Calculated properties

According to GGA-PBE, ScInAl4N6 [Cm] (-1.5% biaxial strain in the (001) plane) has a lattice constant a of 5.576 Å, a lattice constant b of 9.699 Å, a unit-cell edge length c of 5.212 Å, a theoretical density of 4.144 g/cm3, a mean NN distance of 1.928 Å and a minimum distance from N to its nearest neighbors of 1.883 Å.
At the r²SCAN level, IrCu6Al [R-3m] shows a mean atomic volume of 12 Å3/atom.